Calculations on Er$_{7}$In$_{9}$O$_{24}$ (space group R$\bar{3}$, #148) with DFT (LDA) yield a bulk elastic modulus of 171 GPa.

Calculations on Ga4Al2P4S3 (space group Pmn21) with r2SCANh yield a calculated band-gap energy of 2.43 eV.

With r2SCAN+rVV10, we obtain for Zr$_{6}$BeAl$_{3}$C$_{8}$ (space group Pm, #6) a bulk elastic modulus of 211 GPa.

Calculations on ordered Ba$_{0.2}$Ca$_{0.8}$Se (space group R$\bar{3}$m, #166) with DFT-r2SCAN yield a magnetic moment of 0.00 Bohr magnetons per atom.

With DFT-r2SCAN, we obtain for weberite-type Ag$_{2}$Te$_{2}$O$_{7}$ an E$_{f}$ of -0.80 eV per atom.

Calculations on K10Mg4Ge4S17 (space group F222) (temperature: 300) with Boltzmann equation in PET-MAD, on a structure that the potential relaxed and DFT didn't yield a MLIP-predicted mean relative line width of the phonon modes at 300 K from the Peierls-Boltzmann equation of 10.36 %.

With r2SCAN+rVV10, we obtain for (NO)(PF6) (space group P21) an E$_{f}$ of -2.14 eV per atom.

Calculations on chalcopyrite AgInS2 (space group I-42d) with Meep, on r2SCAN+rVV10 with the gap of HSE06 yield a 193 nm extinction ratio as a wire-grid polarizer of 36.8 dB and a transmittance of the wire-grid polariser at a wavelength of 193 nm of 24 %.